DFT results

A neutral missing O atom (site 2 of 8) in ZrTiGe2O8 (Cm) (36-atom host supercell, chemical potentials taken from the elemental phases) was studied in PBEsol, where its defect formation energy equals 3.3 eV.
A neutral missing Y atom (next to 3 C) in Y6C2N (C2/m) (36-atom host supercell, chemical potentials taken from the elemental phases) was studied in PET-MAD-S 1.6 (machine-learned potential), where its defect formation energy equals 2.9 eV.
Within r2SCAN, a neutral Ca-on-Sr antisite in SrCaSi (F-43m) (24-atom host supercell, chemical potentials taken from the elemental phases) is found to have a defect formation energy of -0.1 eV.
Within r2SCAN+D3(BJ)-ATM, a neutral missing Cd atom in MgCd6ZnSe8 (I-4m2) (32-atom host supercell, chemical potentials taken from the elemental phases) (remark: doubtful) is found to have a defect formation energy of 3.8 eV.
Neutral H at an interstitial site in Ge3Si2 (I41/amd) (30-atom cell, Si-rich growth conditions) was studied in PET-OMAD-S (machine-learned potential), where its defect formation energy equals 1.2 eV.
Within OFR2, a neutral Mo self-interstitial in TaMoS2Te2 (Pm) (24-atom host supercell, chemical potentials taken from the elemental phases) (remark: doubtful: it includes the strain energy of another functional's geometry) is found to have a defect formation energy of 1.3 eV.
Within PET-OMat-S (machine-learned potential), a neutral Ru vacancy (site 3 of 3) in Ru5CoAl6 (P4/mmm) (24-atom cell, from the pure elements) is found to have a defect formation energy of 1.2 eV.
A neutral S-on-Te antisite (site 4 of 6) in Cd8SSeTe6 (R3m) (48-atom host supercell, chemical potentials taken from the elemental phases) was studied in PBEsol, where its defect formation energy equals -0.4 eV.
A neutral Te vacancy (next to 2 Be and 2 Zn) in BeZn6S4Te3 (Cm) (28-atom cell, from the pure elements) was studied in HSE06 (remark: doubtful: it includes the strain energy of another functional's geometry), where its defect formation energy equals 3.4 eV.
A neutral Sc-on-Te antisite (site 2 of 2) in Sc6Te3SeS2 (C2/m) (36-atom host supercell, chemical potentials taken from the elemental phases) was studied in PBEsol, where its defect formation energy equals 4.4 eV.
Neutral C at an interstitial site in Sr2MgIr4Ge3 (P-4m2) (30-atom host supercell, chemical potentials taken from the elemental phases) was studied in PBEsol, where its defect formation energy equals 1.6 eV.
A neutral missing Y atom (13-fold site) in Y5Ru4Ga (P4/mmm) (40-atom host supercell, chemical potentials taken from the elemental phases) was studied in HSE06 (remark: doubtful: it includes the strain energy of another functional's geometry), where its defect formation energy equals 3.6 eV.